First-principles data

CoSi2 in Fm-3m, unsupported (110) film with a thickness of 0.75 nm, made, 4 atomic layers thick, [1-10] transport direction, T = 300 K | PBEsol on rescaled r2SCAN geometries (remark: not checked against measurements) | ballistic conductance per unit width: 7.30 G₀/nm | specific ballistic conductance G_b/A: 0.753 ×10¹⁵ S/m² | ratio of ballistic conductance per cross-sectional area to that of the bulk: 0.937 | (σ/τ)/(σ/τ)_bulk at equal constant τ: 0.576
amorphous indium gallium zinc oxide with an atomic ratio of In:Ga:Zn = 1:1:4, metal atom (of those within 4 Å) whose 1s level changes most at interstitial H (charge +1) | LAK on r2SCAN geometries (remark: such values missed their lab check, which had only other elements; a learned potential made the glass; most sites include a lasting rearrangement of the glass) | site-averaged magnitude of C_Q for ¹¹⁵In (4 sites with In in that position): 271 MHz | minimum magnitude of the ¹¹⁵In quadrupolar coupling constant C_Q over 4 In sites: 216 MHz | largest absolute ¹¹⁵In quadrupole coupling constant C_Q among 4 sites where the atom is In: 358 MHz | spread (1 s.d.) in the absolute value of the nuclear quadrupole coupling constant C_Q of ¹¹⁵In among 4 sites where the atom is indium: 64 MHz
Si-terminated C49-TiSi2(021) with one Ti atom 1.0 Å below the surface replaced by Al, axes a < c < b, Al relaxes off the site | BEEF-vdW on rescaled rev-vdW-DF2 geometries (remark: the same calculation in rev-vdW-DF2 missed its lab check on pure metals; the real surface would probably be partly covered by its own adatoms; reference state: metastable, as a structure with a displaced host atom lies lower) | E_seg (vs. equivalent site 4.5 Å deep, negative when this site is preferred): -1.26 eV
a free-standing (111) film of 2 cation layers cut from non-polar orthorhombic (Pbcn) Hf0.5Zr0.5O2, indexed on a 4.9 × 5.7 × 5.2 Å cell, Hf and Zr in alternate planes, bare | r2SCAN+rVV10 (remark: not checked against measurements; the film left that phase as it relaxed, and what it became depends on the search) | half the slab's total excess 2D stress along the 7.18 Å lattice vector (tensile positive): 3.74 N/m | half the slab's total excess 2D stress perpendicular to the 7.18 Å lattice vector (tensile positive): 2.82 N/m | absolute excess shear stress per surface along the 7.18 Å lattice vector: 2.22 N/m
reaction of H3O⁺(aq) with the GaN model cluster Ga(OH)2(H2O)-NH2 that hydrolyzes the Ga–N bond, with 3 extra water molecules treated explicitly, 1 mol L⁻¹ etchant, via hydrolysis | ωB97M-V/SMD//B3LYP-D4 (remark: this method missed its lab check; includes the metal's uptake of water; the metal may hold too few waters) | reactant complex (RC) electronic energy relative to infinitely separated reactants: -78.4 kJ mol⁻¹ | electronic energy of the transition state relative to the separated reactants (Ga-N breaks and H transfer): -28.2 kJ/mol | relative electronic energy of the product complex (separated reactants set to zero): -82.1 kJ mol⁻¹
the gas-phase ion-pair formation e⁻ + BMe2(OMe) → BMe2⁺ + OCH3⁻ + e⁻ | ωB97M-V//ωB97X-D3(BJ) (remark: not checked against measurements) | minimum energy thermochemically required for the reaction at 0 K: 10.26 eV
bare Mo(110), Ta atom (in Cl4Ta; bonded to 4 Cl, and to 4 Mo of the surface) of the adsorbed product of the step TaCl5 → TaCl4* + Cl*, coverage 0.89 per nm² | r2SCAN ΔSCF on r2SCAN+rVV10 geometries (remark: its lab check passed, but had no case like this; its calibration, in a metal, may not carry over; the product may have lower forms; less sure for a transition metal in a compound) | E_B(Ta 4f7/2) (E_F = 0, calibrated to one experimental line): 23.26 eV
corundum (Al2O3), indium replacing aluminum (InAl), off-centre In configuration, q = -2, n_def = 1 × 10^20 cm^-3, phonon–electron scattering omitted, directional avg. | r2SCAN + T-matrix and Boltzmann transport (remark: this method missed its lab check on dopants that give free carriers; the defect's scattering is probably a little low; may not be converged in the phonon mesh) | relative lowering of the 300 K lattice thermal conductivity: 36 % | excess thermal resistivity at 300 K: 14 m K/kW
gaseous Ti(SiH3)Cl3, name: trichloro(silyl)titanium | ωB97X-D3(BJ) | net Hirshfeld charge on the Ti atom: 0.35 e | Hirshfeld partial charge on the silyl ligand: 0.01 e | Hirshfeld charge on each Cl atom: -0.12 e
N on O's site in amorphous In-Ga oxide (In:Ga = 1:5), at an O site originally bonded to Ga at 1.82 Å, Ga at 1.85 Å, In at 2.13 Å, Fermi level at the conduction band minimum, against ½N2 and ½O2 | DD-PBE0 (remark: a learned potential made the glass; not checked against measurements, and a related check on crystals missed; one site in one model) | ΔE_f (charge +1): 6.81 eV | ΔE_f (charge -1): 3.13 eV
gas-phase reaction HfCl2(OiPr)2 → HfCl2(OiPr) + OiPr | ωB97M(2)//PBE0-D3(BJ) (remark: not checked against measurements) | bond strength as the dissociation enthalpy at T = 298 K: 518.5 kJ mol⁻¹
the gas-phase reaction SnH3Ph → SnH2 + C6H6 | ωB97M-V//PBE0-D3(BJ) (remark: not checked against measurements) | enthalpy change of the reaction at 298 K: 54.5 kJ mol⁻¹ | Δ_rG (298 K, 1 bar): 19 kJ mol⁻¹ | Δ_rG (500 K, 1 bar): -5 kJ mol⁻¹ | Δ_rG (700 K, 1 bar): -29 kJ mol⁻¹